According to B3LYP-D4/C-PCM, the intermediate in the aqueous cleavage of the Mo-O bond of MoO2(OH)-OMoO2OH (a cluster model of MoO3) by F⁻ (6 further explicit waters, etchant at 1 mol/L, a path on which the metal first binds the new group; at this point: with the bond whole and a new group other than water on the metal) has a Mo-O distance (bond to the leaving group) of 1.900 Å, a Mo-F distance (new bond) of 1.928 Å and an angle between the new bond and the bond to the leaving group of 152 degrees.